Simulation summary

PBEsol run on polar orthorhombic (Pca21) Hf0.5Zr0.5O2 with Ba on 6.25% of the cation sites and compensating vacancies on 3.12% of the O sites, (001) film, in-plane biaxial strain 0%, a single quasi-random Hf15Zr15Ba2O62 configuration (remark: not checked against measurements) finished: lattice constant a = 5.286 Å, lattice constant b = 5.033 Å, lattice constant c = 5.115 Å
HSE06 on r2SCAN geometries run on Si3Ge:Mn (P-4m2, [Mn] = 7.5×10²⁰ cm⁻³, 6.25% of Ge sites), ordered alloy, neutral dopants in a periodic supercell, undoped r2SCAN lattice parameters, without SOC (remark: not checked against measurements; its carriers are neither clearly free nor bound) finished: shift of the conduction band edge on doping (aligned at the host's cores) = 0.062 eV, spectral weight kept by the conduction band edge = 75 %, share of the conduction band edge on Mn = 7.4 %
HSE06 ΔSCF on r2SCAN+rVV10 geometries run on clean (001)-oriented monoclinic HfO2 surface, surface O atom (bonded to 2 Hf, and to Ru of the adsorbate; level with the adsorbate-free surface's top heavy atom) beside intact adsorbed Ru(EtCp)2, adsorbate coverage of 0.95 per nm² (remark: its lab check passed, but had no case like this; the surface is metastable, as it has a lower form; partly dissociated, with a bond stretched by over 18%; a bond of the surface opens) finished: core-level O 1s binding energy (from the vacuum level of the adsorbate-free surface, calibrated to one measured line) = 535.64 eV, core-level O 1s binding-energy shift (relative to the substrate's own line) = -0.40 eV
r2SCAN+rVV10 run on SiH3(NMe2) adsorbed on diamond(111), with one H on each top C atom, non-dissociative adsorption, θ = 1.14 nm⁻² finished: net Bader charge on the adsorbate = -0.01 e, vacuum level shift on adsorption = -0.11 eV
PBE0-D3(BJ)//ωB97X-D3(BJ) run on gas-phase formation of TaH2F3 and HF from TaHF4 and H2 by protonolysis (remark: the same calculation in ωB97M-V missed its lab check on activation energies; the saddle lies below the separated products) finished: activation enthalpy at 298 K (from separated reactants, singlet path) = 148.2 kJ/mol
RPBE run on GaSb (F-43m), in tension along [210], other stresses relaxed finished: true tensile stress (at 1% tensile strain) = 0.62 GPa, true tensile stress (at 2.5% tensile strain) = 1.52 GPa, true tensile stress (at 5% tensile strain) = 2.94 GPa, true tensile stress (at 7.5% tensile strain) = 4.17 GPa, true tensile stress (at 10% tensile strain) = 5.27 GPa, true tensile stress (at 12.5% tensile strain) = 6.17 GPa
r²SCAN run on amorphous In-Ga-Zn oxide (In:Ga:Zn = 1:3:6), 11 non-hydroxyl O atoms (those within 4 Å of the defect) at interstitial H (charge -1; as a hydroxyl; nearest metals Zn at 2.6 Å, Zn at 2.6 Å, Zn at 2.6 Å, Ga at 2.7 Å and Zn at 2.7 Å) (remark: not checked against measurements; a learned potential made the glass; metals trap two of the electrons, and in HSE06 such forms are almost never as stable as charge +1; includes a lasting rearrangement of the glass; without the cell's charged background, about 0.2 eV higher per unit of positive charge) finished: mean initial-state O 1s binding-energy shift (relative to the same atoms without the defect) = -0.15 eV
rev-vdW-DF2 run on hydroxylated monoclinic ZrO2(001), with 7.5 bridging OH per nm², band of the bend of OH bonded to two Zr (the 2nd highest in wavenumber of 3 such; 3 modes per cell) at the reacting site before the step O-H* + MoO2Cl2 → O-MoO2Cl* + HCl, 1.1 nm² cell (remark: not checked against measurements) finished: infrared intensity (per cell, field normal to the surface) = 40 km/mol
PBEsol ΔSCF on r2SCAN geometries run on 4H-SiC, beryllium atom occupying a silicon lattice site complexed with a sulfur atom occupying a carbon lattice site, 4H polytype, charge 0, on the C site with 4 Si at 1.89 Å and the Si site with 4 C at 1.89 to 1.90 Å, atom: S with 1 Be at 2.12 Å and 3 Si at 2.16 to 2.17 Å, part of the defect (remark: such values missed their lab check, which had only other elements) finished: core-level S 2p binding-energy shift (relative to S on C's site at charge +2) = -1.26 eV
HSE06 on r2SCAN geometries run on amorphous 4:1:1 indium-gallium-zinc oxide, O atom (bonded to 3 In; 3.38 Å from the defect) at an O vacancy (charge 0; the missing O was bonded to 3 In; nearest metals In at 1.5 Å, In at 2.3 Å, In at 2.8 Å, In at 3.8 Å and In at 3.9 Å) (remark: such values missed their lab check; a learned potential made the glass; includes a lasting rearrangement of the glass) finished: quadrupole coupling C_Q of ¹⁷O = 2.36 MHz
harmonic transition-state theory on optB88-vdW//rev-vdW-DF2 run on reaction AlH(Cp)* → Al(Cp)* + H* on Al-terminated Ni2Al3(10-11) (remark: the same calculation in rev-vdW-DF2 missed its lab check on barriers) finished: log10 of the forward rate constant in s⁻¹ (200 °C) = 11.2, log10 of the forward rate constant in s⁻¹ (300 °C) = 11.8, log10 of the forward rate constant in s⁻¹ (400 °C) = 12.2, log10 of the backward rate constant in s⁻¹ (300 °C, per site at unit coverages) = 10.2
r2SCAN-D4//ωB97X-D3(BJ) run on reactant adduct in the vapor-phase ligand-exchange step IrCl(CO)3 + Al(C2H5)3 → Ir(C2H5)(CO)3 + Al(C2H5)2Cl, singlet state (remark: not checked against measurements) finished: enthalpy at 298 K relative to the separated reactants = -56.4 kJ/mol
r2SCAN-D4/SMD//B3LYP-D4 run on the aqueous oxidation of the Si-H bond of Si(OH)3-H by H2O2 with HCl, 3 further explicit waters, etchant at 1 mol/L, its parts already together, multistep oxidation (remark: this method missed its lab check; the change with temperature is unreliable) finished: log10 of the Eyring rate per bond in s⁻¹ (80 °C, 1 mol/L of preassociated etchant) = 1.9
PBEsol run on diffusion of the Ir vacancy along the Σ5 (310)[001] symmetric tilt grain boundary in CsCl-type IrAl (remark: not checked against measurements) finished: migration barrier in the easiest direction minus the bulk's, plus the segregation energy = -1.19 eV
LDA run on HfO2:Lu (6.25 cat%) in the monoclinic P21/c phase with compensating V_O on 1.56% of sites, in-plane lattice fixed to the polar phase's (001) plane at -2% biaxial strain, most stable orientation of this phase, one Hf30Lu2O63 special quasirandom structure (remark: not checked against measurements) finished: shortest edge of the pseudocubic cell = 4.888 Å, middle edge of the pseudocubic cell = 5.085 Å, longest edge of the pseudocubic cell = 5.311 Å
r2SCAN+rVV10 run on normal Si-O bond close to the Si(001)/HfSiO4 interface, 0.1 Å into the Si from interface 1, the upper (001) face of Si against HfSiO4, total charge 0, reaction: among the atoms of Si-O + H2O, a step that breaks O-H and forms Si-O and O-H (remark: one path at one site in one model; a more direct path may be much lower; not checked against measurements) finished: energy of the transition state relative to the neutral site alone and H2O in the gas = 1.24 eV
rev-vdW-DF2//r2SCAN+rVV10 run on CaF2(111), reaction Ca(py)* + 2 F* → Ca vacancy + CaF2(py)(g) (py = pyridine) at a top Ca atom (originally bonded to 7 F), 1.52 nm² cell (remark: not checked against measurements) finished: desorption energy of the etch product = 5.48 eV
binary-encounter-Bethe (BEB) theory on G0W0 levels//ωB97X-D3(BJ) run on gaseous NiMe2(tmeda), name: dimethyl(tetramethylethylenediamine)nickel (remark: not checked against measurements) finished: electron-impact ionization rate coefficient (Maxwellian electrons, kT = 2 eV) = 2e-15 m³/s, electron-impact ionization rate coefficient (Maxwellian electrons, kT = 3 eV) = 1.1e-14 m³/s, electron-impact ionization rate coefficient (Maxwellian electrons, kT = 5 eV) = 5.4e-14 m³/s, electron-impact ionization rate coefficient (Maxwellian electrons, kT = 10 eV) = 2.5e-13 m³/s
PBEsol on HSE06 geometries run on 2H-AlN, zirconium atom occupying an aluminum lattice site complexed with interstitial nitrogen, charge +1, spin 1/2, about C1 symmetry, nucleus: N with 4 Al at 1.86 to 1.90 Å, 3.73 Å from the atom with the most spin finished: isotropic ¹⁴N hyperfine coupling a = 5.42 MHz, axial ¹⁴N hyperfine coupling b (A∥ = a + 2b) = 1.83 MHz, quadrupole coupling eQVzz/h of ¹⁴N = -0.44 MHz, net spin on the atom (in its Voronoi cell) = 0.034 electrons
r²SCAN run on amorphous In-Ga-Zn oxide (In:Ga:Zn = 10:1:1), O atom (bonded to 3 In and 1 Zn; 3.84 Å from the defect) at an O vacancy (charge +2; the missing O was bonded to 2 In and 1 Zn; nearest metals Zn at 2.2 Å, In at 2.3 Å, In at 2.9 Å, Ga at 3.0 Å and In at 3.6 Å) (remark: not checked against measurements; a learned potential made the glass; without the cell's charged background, about 0.2 eV higher per unit of positive charge; with the core hole its sign may differ) finished: initial-state O 1s binding-energy shift (relative to its element's mean in the defect-free film) = 0.13 eV, initial-state O 1s binding-energy shift (relative to the same atom without the defect) = -0.18 eV
r2SCAN on HSE06 geometries run on zinc-blende InP (F-43m), C on P's site next to a vacancy of P, charge +1, spin 1/2, about Cs symmetry, nucleus: In with 4 P at 2.55 to 2.58 Å, 4.1 Å from the atom with the most spin (remark: this charge is never the stable one; the isotropic part lacks core polarization; in a test radical the isotropic part was over 25% off the all-electron value) finished: isotropic ¹¹⁵In hyperfine coupling a = 39.6 MHz, axial ¹¹⁵In hyperfine coupling b (A∥ = a + 2b) = 4.16 MHz
HSE06 ΔSCF on r2SCAN geometries run on MgO (#225), lithium atom occupying a magnesium lattice site, charge -1, atom: O with 5 Mg at 2.04 to 2.07 Å and 1 Li at 2.16 Å, 2.2 Å from the defect (remark: such values missed their lab check) finished: core-level O 1s binding-energy shift (relative to the perfect crystal) = -0.75 eV
r2SCAN+rVV10 on rev-vdW-DF2 geometries run on clean TiN(100) surface, ordered monolayer of C6H6O (R-OH → RO* + ½ H2, R = phenyl), packing density 4.48 molecules/nm², 2 per supercell (remark: not checked against measurements) finished: reaction energy per molecule (from the uncoated surface and the gas, negative if favourable) = -1.79 eV, work function of the uncoated surface = 2.79 eV
PBEsol on HSE06 geometries run on θ-Al2O3, hydrogen interstitial complexed with a hydrogen interstitial, charge -1, spin 1/2, about C1 symmetry, nucleus: O with 1 H at 1.50 Å and 3 Al at 1.84 to 1.92 Å, 1.5 Å from the atom with the most spin (remark: this charge is never the stable one) finished: isotropic ¹⁷O hyperfine coupling a = -117 MHz, axial ¹⁷O hyperfine coupling b (A∥ = a + 2b) = -34.3 MHz, quadrupole coupling eQVzz/h of ¹⁷O = -1.04 MHz, net spin on the atom (in its Voronoi cell) = 0.211 electrons
BEEF-vdW on rev-vdW-DF2 geometries run on bare rutile TiO2(110), ordered monolayer of the carboxylic acid C9H18O2 (R-COOH → RCOO* + H*, R = octyl, H* on a surface anion), packing density 5.23 molecules/nm², 2 per supercell (remark: this kind of calculation missed its lab check; sensitive to the slab's thickness; such changes were mostly too negative; not every molecule is bonded to the surface; protons moved, so the layer isn't quite the equation's product) finished: change in work function on coating (the step in the vacuum level, with no band bending) = -1.92 eV
r²SCAN run on amorphous In-Ga mixed oxide with a molar In-to-Ga ratio of 1:5, Ga atom (bonded to 4 O; 2.07 Å from the defect) at an O vacancy holding one H (charge +1; as H on metal; the missing O was bonded to 3 Ga; nearest metals Ga at 1.9 Å, Ga at 2.1 Å, Ga at 2.4 Å, Ga at 3.4 Å and Ga at 3.6 Å) (remark: not checked against measurements; a learned potential made the glass; includes a lasting rearrangement of the glass; without the cell's charged background, about 0.2 eV higher per unit of positive charge; with the core hole its sign may differ) finished: initial-state Ga 1s binding-energy shift (relative to its element's mean in the defect-free film) = 0.82 eV, initial-state Ga 1s binding-energy shift (relative to the same atom without the defect) = 0.13 eV
rev-vdW-DF2 on r2SCAN+rVV10 geometries run on single Cd atom on Se-deficient freestanding monolayer 1T-PtSe2, with a closest pair of Se atoms removed from the top and bottom surfaces (remark: the same calculation in r2SCAN+rVV10 missed its lab check) finished: binding energy (at its deepest site, against the free atom, positive if bound) = 1.15 eV, energy relative to the free atom (at the transition state for passing through) = -0.18 eV, energy relative to an adatom on the pristine sheet (at its deepest site) = -1.07 eV, energy relative to an adatom on the pristine sheet (at the transition state for passing through) = -0.10 eV
r²SCAN run on TiSi (#62), silicon vacancy hopping, self-diffusion, lattice parameters b < c < a finished: relaxation volume (in the lowest state) = -3.4 Å³, relaxation volume (at the transition state) = 4.5 Å³
r²SCAN run on regular Al–O bond in the interfacial region of Al2O3 on 4H-SiC(0001), 1.3 Å into the amorphous Al2O3 from interface 1, the Si face, (0001), of 4H-SiC against Al2O3, total charge 0, reaction: among the atoms of Al-O + HF, a step that breaks O-H and forms O-H (remark: one path at one site in one model; a more direct path may be much lower; only H's modes are counted; not checked against measurements) finished: zero-point correction to the forward barrier (with hydrogen) = -0.088 eV, zero-point correction to the forward barrier (with deuterium) = -0.062 eV, zero-point correction to the reverse barrier (with hydrogen) = -0.087 eV, zero-point correction to the reverse barrier (with deuterium) = -0.061 eV, zero-point correction to the reaction energy (with hydrogen) = -0.002 eV, zero-point correction to the reaction energy (with deuterium) = -0.001 eV
PBE0-D4//rev-vdW-DF2 run on OsOF5(cr), molecular crystal, Pna2₁ (No. 33), 4 formula units per cell (remark: the same calculation in rev-vdW-DF2 missed its lab check on differences between like compounds; melting and decomposition are ignored) finished: log10 of the vapor pressure in Pa (-125 °C) = -1.8, log10 of the vapor pressure in Pa (-75 °C) = 2.3, log10 of the vapor pressure in Pa (-25 °C) = 4.7, log10 of the vapor pressure in Pa (25 °C) = 6.2, sublimation temperature at a vapor pressure of 1 Torr = 196 K
PBEsol on r2SCAN+rVV10 geometries run on isolated slab of 6 cation layers cleaved from bulk rutile TiO2 (P42/mnm) along the (110) plane, bare 2×1 supercell of 38 Å² with 1 Hf substituting for Ti, dopants at mid-film (remark: not checked against measurements) finished: solution energy (taking up monoclinic HfO2 and giving off rutile TiO2) = 0.556 eV per Hf, magnitude of the change on doping in the vacuum-level step = 0.21 eV
PBEsol on r2SCAN geometries run on TaN (#189), vacancy-mediated migration of copper, Ta-site substitutional–vacancy pair, vacancy also on the Ta site (remark: not checked against measurements; activation energies built on it missed their lab check) finished: migration barrier (along [001]) = 3.83 eV, upper bound on the migration barrier (within the (001) plane) = 4.35 eV, upper bound on the migration barrier (in all three dimensions) = 4.56 eV, top of the highest hop in which the guest moves (above the lowest guest-vacancy pair) = 0.65 eV